Calculated properties

Q: What does DFT (r2SCAN) give for a (010) slab of Be2 Se3 Zn1 [Cc] (5.6 Å film)?
A: The ionization energy is 6.15 eV.

Q: What does sX-LDA give for a (100) slab of Ba2 F1 In1 O3 [P4/nmm] (8.3 Å film)?
A: The ionization energy is 5.06 eV.

Task: estimate the DFT (r2SCAN) result for a (010) slab of CsVO₃ (cesium metavanadate) [Pbcm] (6.1 Å film).
Answer: ionization energy 6.18 eV

Task: estimate the DFT (r2SCAN) result for a (110)-cut slab of FeP₄ (iron tetraphosphide) (about 9 Å thick, with Sb for the outermost P).
Answer: ionization energy 4.66 eV